GeSi3 (P-4m2), +3.6% biaxial strain in the (100) plane
functional: PET-OMAD-S (machine-learned potential)
elastic strain energy: 27.98 meV atom⁻¹
avg. in-plane stress (+ = tension): 5.833 GPa

Ti3SiO8 (P2/m), -3.6% biaxial strain in the (001) plane, other dimensions held
functional: rigid-ion Morse (force field)
elastic strain energy: 51.34 meV atom⁻¹
avg. in-plane stress (+ = tension): -24.97 GPa

Ge9Si (R3m), -3.6% biaxial strain in the (0001) plane, other dimensions held
functional: GFN1-xTB (tight binding)
elastic strain energy: 36.54 meV atom⁻¹
avg. in-plane stress (+ = tension): -7.241 GPa

SnPt2S3Se3 (P3m1), -0.75% uniaxial strain along [11-20]
functional: r²SCAN+D3(BJ)
elastic strain energy: 0.545 meV atom⁻¹
σ_uniaxial (tensile > 0): -1.083 GPa

InGa6Sb7 (R3m), +2% uniaxial strain along [11-20], other dimensions held
functional: PBE
elastic strain energy: 2.643 meV atom⁻¹
σ_uniaxial (tensile > 0): 1.446 GPa

TiTa2NbAl12 (Pmmm), +4.5% shear strain between [010] and [001]
functional: PET-MAD-S 1.6 (machine-learned potential)
elastic strain energy: 10.49 meV atom⁻¹
stress in shear: 4.803 GPa

ordered Hf0.5Zr0.5N (P-6m2), -1% uniaxial strain along [0001]
functional: PET-MAD-S 1.6 (machine-learned potential)
elastic strain energy: 1.636 meV atom⁻¹
σ_uniaxial (tensile > 0): -4.627 GPa

CuPt-ordered GaAlAs2 (R3m), -2.25% uniaxial strain along [0001]
functional: PBE
elastic strain energy: 4.921 meV atom⁻¹
σ_uniaxial (tensile > 0): -2.776 GPa

In2TeS (Fmmm), +1.6% biaxial strain in the (001) plane, other dimensions held
functional: PET-MAD-S 1.6 (machine-learned potential)
elastic strain energy: 2.686 meV atom⁻¹
avg. in-plane stress (+ = tension): 0.889 GPa

Hf3ZrN4 (Cmmm), +2% biaxial strain in the (001) plane
functional: SevenNet-0 (machine-learned potential)
elastic strain energy: 10.51 meV atom⁻¹
avg. in-plane stress (+ = tension): 7.049 GPa

ordered Sn0.5GeSi1.5N4 (Pm), -2% uniaxial strain along [100]
functional: PBEsol
elastic strain energy: 2.827 meV atom⁻¹
σ_uniaxial (tensile > 0): -3.593 GPa

ordered Zr0.5Ti0.5O2 (Pmma), -4.5% biaxial strain in the (001) plane
functional: r2SCAN
elastic strain energy: 46.11 meV atom⁻¹
avg. in-plane stress (+ = tension): -12.64 GPa

ScGe2SbTe5 (P3m1), -3% biaxial strain in the (0001) plane
functional: rev-vdW-DF2
elastic strain energy: 14.63 meV atom⁻¹
avg. in-plane stress (+ = tension): -2.738 GPa

NbMoCSi (R3m), -1.2% biaxial strain in the (11-20) plane
functional: PET-MAD-S 1.6 (machine-learned potential)
elastic strain energy: 3.819 meV atom⁻¹
avg. in-plane stress (+ = tension): -3.929 GPa

zincblende gallium phosphide, +2.4% biaxial strain in the (001) plane
functional: GFN1-xTB (tight binding)
elastic strain energy: 8.146 meV atom⁻¹
avg. in-plane stress (+ = tension): 2.379 GPa

spinel MgRh2O4 (Fd-3m), -2% uniaxial strain along [001]
functional: PBEsol
elastic strain energy: 1.433 meV atom⁻¹
σ_uniaxial (tensile > 0): -1.895 GPa